cubic La<sub>4</sub>RhIn<sub>12</sub> [#229]
functional: r2SCAN
bulk modulus: 63 GPa

Ag3Zn2Ga3 [P-1]
functional: r2SCAN
mean Bader basin volume V<sub>Bader</sub> of Ag: 18.5 Å^3
mean Bader basin volume V<sub>Bader</sub> of Zn: 14.3 Å^3
mean Bader basin volume V<sub>Bader</sub> of Ga: 16.5 Å^3

hexagonal Er<sub>5</sub>Ga<sub>3</sub> [#193]
functional: r2SCAN
D<sub>calc</sub>: 8.62 g/cc

trigonal TlGeIO<sub>6</sub> [#149]
functional: r2SCAN + spin-orbit coupling
valence-band spin-splitting energy: 1 meV
spin-splitting energy ΔE (CB): 0.00 meV

hexagonal RbNiI<sub>3</sub> [#194]
functional: r2SCAN+U+rVV10 shifted to the HSE06 gap
refractive index in the long-wavelength limit: 2.09
high-frequency relative permittivity: 4.35
589 nm refractive index: 2.22
birefringence in the long-wavelength limit: 0.018
589 nm birefringence: 0.023
E<sub>onset</sub> (direct absorption, α = 1/μm): 2.80 eV

hexagonal SmPtAs [#194]
functional: r2SCAN
average partial charge on samarium by Bader partitioning: 1.74 e
average partial charge on platinum by Bader partitioning: -1.10 e
average partial charge on arsenic by Bader partitioning: -0.64 e

rhombohedral InGa<sub>2</sub>Ge [#166]
functional: r2SCAN
resistivity–mean free path product along the worst axis: 8.97 ×10⁻¹⁶ Ω m²

monoclinic C<sub>4</sub>H<sub>4</sub>N<sub>4</sub>O<sub>2</sub>Zn [#14]
functional: r2SCAN+rVV10
m<sub>e</sub>* at 11° from [101]: 3.5 m₀
m<sub>e</sub>* at 5° from [10−1]: 10 m₀
b-axis electron effective mass: 18 m₀

orthorhombic YMgZn<sub>3</sub> [#63]
functional: r2SCAN
E<sub>form</sub>: -0.30 eV/atom

orthorhombic La<sub>2</sub>Zn<sub>3</sub> [#43]
functional: r2SCAN
g(E<sub>F</sub>): 0.99 per eV per atom

Sc3PdGa5 [P-62m]
functional: r2SCAN
Sc-site V<sub>zz</sub>: -2.01 ×10²¹ V/m²
η<sub>Q</sub>(Sc): 0.34
magnitude of e²qQ/h at the Sc site: 10.7 MHz
highest Sc NQR frequency: 2.27 MHz
Pd-site V<sub>zz</sub>: -0.12 ×10²¹ V/m²
η<sub>Q</sub>(Pd): 0.00

ScNi6In6 [Immm]
functional: r2SCAN
Sc-site V<sub>zz</sub>: -1.23 ×10²¹ V/m²
η<sub>Q</sub>(Sc): 0.06
magnitude of e²qQ/h at the Sc site: 6.54 MHz
highest Sc NQR frequency: 1.40 MHz

rhombohedral BiScS<sub>2</sub> [#166]
functional: HSE06
calculated band-gap energy: 0.00 eV

orthorhombic Ba<sub>2</sub>InAsSe<sub>5</sub> [#36]
functional: r2SCAN+rVV10
ΔE(VB1–VB2): 0.33 eV

Ac3Be2CrO8 [P-3m1]
functional: r2SCAN+U
shortest Be–O distance: 1.55 Å
shortest Cr–O distance: 2.00 Å
shortest Ac–O distance: 2.31 Å

monoclinic Li<sub>4</sub>CrNbO<sub>6</sub> [#5]
functional: r2SCAN+U
net magnetic moment μ: 0.00 Bohr magnetons per atom

monoclinic AuU(PO<sub>4</sub>)<sub>2</sub> [#12]
functional: r2SCAN+U shifted to the HSE06 gap
refractive index n for 589 nm light polarised at 36° to the c axis: 1.80
index of refraction along b at a wavelength of 589 nm: 1.85
principal refractive index at 589 nm (51° from a): 1.96

Bi2ZnRhO6 [R3]
functional: r2SCAN
g(E<sub>F</sub>): 0.23 per eV per atom

triclinic Sr<sub>4</sub>PbPt<sub>4</sub>O<sub>11</sub> [#2]
functional: r2SCAN
average volume per atom: 14.3 Å3/atom

La3TeO7 [Cmcm]
functional: r2SCAN
Fermi-level DOS including spin-orbit effects: 0.11 per eV per atom

monoclinic Ta<sub>2</sub>ReSeS<sub>5</sub> [#8]
functional: r2SCAN+rVV10
Fermi-level DOS including spin-orbit effects: 0.35 per eV per atom

monoclinic PtGe<sub>2</sub> [#14]
functional: r2SCAN
per-atom electron population of the occupied Pt(5d) states: 8.9
platinum 5d band centre (filled states only, Fermi level at zero): -3.94 eV
per-atom electron population of the occupied Ge(4s) states: 1.5
germanium 4s band centre (filled states only, Fermi level at zero): -8.27 eV
per-atom electron population of the occupied Ge(4p) states: 2.5
germanium 4p band centre (filled states only, Fermi level at zero): -3.37 eV

C₃H₁₀BaNO₉P₃ [P1̄, no. 2]
functional: r2SCAN+rVV10
average partial charge on barium by Bader partitioning: 1.72 e
average partial charge on carbon by Bader partitioning: -0.39 e
average partial charge on phosphorus by Bader partitioning: 3.68 e
average partial charge on oxygen by Bader partitioning: -1.53 e
average partial charge on nitrogen by Bader partitioning: -1.03 e
average partial charge on hydrogen by Bader partitioning: 0.32 e

orthorhombic K<sub>2</sub>PbPuCl<sub>8</sub> [#47]
functional: r2SCAN+rVV10 shifted to the HSE06 gap
calculated absorption onset energy minus bandgap: 0.29 eV
E<sub>onset</sub> (direct absorption, α = 10/μm): 2.86 eV
direct absorption coefficient at 589 nm: 4.8 per μm
ideal solar cell efficiency η (thickness L = 0.5 μm, direct absorption): 24.2 %

Mg2RhAl3 [R-3m]
functional: r2SCAN
remark: metallic, and in good metals electrons carry most of the heat
carrier thermal conductivity at room temperature according to the Wiedemann–Franz law: 54 W/m-K
B/G: 1.48
P-wave velocity V<sub>P</sub>: 7.04 km s⁻¹
shear sound velocity: 4.20 km s⁻¹
average speed of sound: 4.65 km s⁻¹
Debye temperature (Θ<sub>D</sub>): 542 K
minimum phonon thermal conductivity: 1.3 W/m-K

orthorhombic LaIrGe [#62]
functional: r2SCAN
E<sub>form</sub>: -0.89 eV/atom

BaPtGe2Si [I4mm]
functional: r2SCAN
absorption cross section per unit volume of a small sphere in water from 400 to 700 nm: 14 μm²/μm³
absorption cross section per unit volume of a small sphere in water from 700 to 1350 nm: 6.3 μm²/μm³

monoclinic RaSn<sub>2</sub>Cl<sub>6</sub> [#12]
functional: r2SCAN+rVV10
in-plane effective electron mass m*<sub>e</sub>,∥: 0.42 m₀
electron DOS effective mass: 1.9 m₀
CB effective density of states at room temperature: 6.5e+19 cm^-3
CB1–CB2 separation: 0.36 eV
hole eff. mass: 1.8 m₀
m<sub>h</sub>* (∥ layers): 1.7 m₀

hexagonal Ba<sub>3</sub>Ru(CN)<sub>3</sub> [#176]
functional: r2SCAN
spectral position of the reflectivity minimum: 720 nm
dip reflectance: 22 %

tetragonal Zr<sub>5</sub>Si<sub>2</sub>Sb [#140]
functional: r2SCAN
E<sub>form</sub>: -0.90 eV/atom

monoclinic CsCmW<sub>2</sub>O<sub>8</sub> [#15]
functional: r2SCAN
mean Bader basin volume V<sub>Bader</sub> of Cs: 29.1 Å^3
mean Bader volume per curium atom: 17.0 Å^3
mean Bader basin volume V<sub>Bader</sub> of W: 9.2 Å^3
mean Bader basin volume V<sub>Bader</sub> of O: 13.3 Å^3

monoclinic K<sub>3</sub>NaFeCl<sub>6</sub> [#12]
functional: r2SCAN+U+rVV10
electron effective mass along a: 12 m₀
b-axis electron effective mass: 39 m₀